[DFT (r2SCAN)] ZnHfF6 in Fm-3m (remark: doubtful): reciprocal of the direction-averaged inverse hole effective mass = 1.245 m0
[PBE+D3(BJ)] SiS2-type beryllium dibromide: reciprocal of the direction-averaged inverse hole effective mass = 2.541 m0
[DFT (r2SCAN)] ZrSiC2 in P3m1, no. 156: reciprocal of the direction-averaged inverse hole effective mass = 0.296 m0
[DFT-PBEsol] SnGeSi2O8 in Imm2, no. 44, +2% equibiaxial strain in (010), other strain components zero (remark: doubtful): reciprocal of the direction-averaged inverse hole effective mass = 1.401 m0
[DFT-PBEsol] InGa3P4 in R3m: reciprocal of the direction-averaged inverse hole effective mass = 0.223 m0
[DFT (LDA)] Mg2ZnO3 in P-6m2, -1% biaxial strain in the (0001) plane: reciprocal of the direction-averaged inverse hole effective mass = 1.605 m0
[DFT (LDA)] AlInSc3N5 in R3m, no. 160: reciprocal of the direction-averaged inverse hole effective mass = 0.602 m0
[DFT-PBEsol] Ti2ScKO6 in P4/mmm, no. 123: reciprocal of the direction-averaged inverse hole effective mass = 1.163 m0
[PBEsol+D3(BJ)] CdMgS2O8 in Amm2, no. 38 (remark: doubtful): reciprocal of the direction-averaged inverse hole effective mass = 2.801 m0
[TASK] InKS2 in R-3m, no. 166, under biaxial strain of +0.75% in the (0001) plane: reciprocal of the direction-averaged inverse hole effective mass = 0.762 m0
[DFT-PBE] tetragonal scheelite NaO4I, under biaxial strain of +1.5% in the (001) plane (remark: doubtful): reciprocal of the direction-averaged inverse hole effective mass = 4.911 m0
[DFT-PBEsol] Sr6Li2SbAsO12 in R-3, no. 148: reciprocal of the direction-averaged inverse hole effective mass = 2.066 m0
[PBE+D3] Al3GaN4 in Cm, no. 8: reciprocal of the direction-averaged inverse hole effective mass = 0.664 m0
[DFT (r2SCAN)] inverse spinel magnesium gallium oxide in Imma, no. 74, -2.4% strain along the [010] axis, no transverse cell relaxation (remark: doubtful): reciprocal of the direction-averaged inverse hole effective mass = 0.991 m0
[PBE+D3(BJ)] Zn3CdO4 in Cm, no. 8, +2% strain along the [100] axis, no transverse cell relaxation: reciprocal of the direction-averaged inverse hole effective mass = 0.296 m0
[DFT (r2SCAN)] ZnSiO3 (zinc metasilicate) in Ibam, no. 72: reciprocal of the direction-averaged inverse hole effective mass = 1.577 m0
[SCAN] Ti3ZrO8 in P2, no. 3: reciprocal of the direction-averaged inverse hole effective mass = 2.181 m0
[DFT (LDA)] MgTiO3 in I4/mcm (remark: doubtful): reciprocal of the direction-averaged inverse hole effective mass = 0.713 m0
[mBJ] Al4GaAs5 in Cm, no. 8, uniaxial strain ε = -1% along [001]: reciprocal of the direction-averaged inverse hole effective mass = 0.309 m0
[DFT (r2SCAN)] bütschliite CaK2C2O6, under biaxial strain of +1.5% in the (0001) plane: reciprocal of the direction-averaged inverse hole effective mass = 2.402 m0, strain energy = 2.408 meV/atom, ⟨σ_∥⟩ (tension positive) = 1.907 GPa
[DFT (r2SCAN)] TiSnPbSrO6 in I-4, no. 82, under biaxial strain of +1.5% in the (100) plane: reciprocal of the direction-averaged inverse hole effective mass = 1.169 m0
[DFT-PBEsol] GaScY2N4 in P4mm, no. 99 (remark: doubtful: the gap is so narrow that the bands may be inverted): reciprocal of the direction-averaged inverse hole effective mass = 0.352 m0
[DFT-PBE] AlGa3P3As in Cm, no. 8, under biaxial strain of +3% in the (001) plane: reciprocal of the direction-averaged inverse hole effective mass = 0.176 m0, strain energy = 16.16 meV/atom, ⟨σ_∥⟩ (tension positive) = 3.957 GPa
[DFT-PBEsol] Zn2Cd4S3Se3 in P3m1, no. 156, +1.5% [11-20]/[0001] shear strain: reciprocal of the direction-averaged inverse hole effective mass = 0.274 m0, strain energy = 0.284 meV/atom, τ = 0.247 GPa
[DFT-PBEsol] MnCdSe2 in Cm, no. 8 (remark: doubtful): reciprocal of the direction-averaged inverse hole effective mass = 0.403 m0
[DFT-PBE] 1T-HfS2 in P-3m1, +3% biaxial strain in the (0001) plane: reciprocal of the direction-averaged inverse hole effective mass = 0.678 m0
[DFT-PBE] Al2LuYO6 in P-3m1, no. 164, under biaxial strain of +0.8% in the (10-10) plane: reciprocal of the direction-averaged inverse hole effective mass = 1.265 m0, strain energy = 1.269 meV/atom, ⟨σ_∥⟩ (tension positive) = 2.193 GPa
[DFT-PBE] Zn5Mg3SSe7 in Pm, no. 6, under biaxial strain of +1.5% in the (010) plane: reciprocal of the direction-averaged inverse hole effective mass = 0.316 m0, strain energy = 3.161 meV/atom, ⟨σ_∥⟩ (tension positive) = 1.457 GPa
[DFT (LDA)] InAgCl4 in C2/m, no. 12 (remark: doubtful): reciprocal of the direction-averaged inverse hole effective mass = 2.040 m0
[DFT-PBE] InPS4 in I-4, no. 82, at 1 gigapascals: reciprocal of the direction-averaged inverse hole effective mass = 0.846 m0
[rev-vdW-DF2] BN (boron nitride) in Fmm2, no. 42, uniaxial strain ε = -2.4% along [100]: reciprocal of the direction-averaged inverse hole effective mass = 0.911 m0, strain energy = 14.10 meV/atom, uniaxial normal stress (compression negative) = -21.08 GPa
[LAK] MoWS3Se in P3m1, no. 156: reciprocal of the direction-averaged inverse hole effective mass = 0.718 m0